When the Al-Ga pair (Al_Hf–Ga_Hf) in hafnium zirconium oxide (HfZrO₄) (Pc) (polar orthorhombic phase, Hf and Zr in alternate (001) planes, charge -1, spin 1/2, about C1 symmetry, nucleus: Zr with 7 O at 2.05 to 2.34 Å, 3.5 Å from the atom with the most spin) is calculated with DD-PBE0 on HSE06 geometries (remark: this charge is never the stable one), the quadrupole interaction constant eQV_zz/h for zirconium-91 is -26.0 MHz and the spin density integrated over the atom's Voronoi cell is -0.001 electrons.
We ran r2SCAN on HSE06 geometries on Ca on Zr's site next to Ta on Zr's site in monoclinic ZrO2 (P21/c) (charge 0, spin 1/2, about C1 symmetry, nucleus: Zr with 7 O at 2.04 to 2.27 Å, 2.13 Å from the atom with the most spin) (remark: this charge is never the stable one) and found that its quadrupole interaction constant eQV_zz/h for zirconium-91 is -12.5 MHz and its spin density integrated over the atom's Voronoi cell is -0.016 electrons.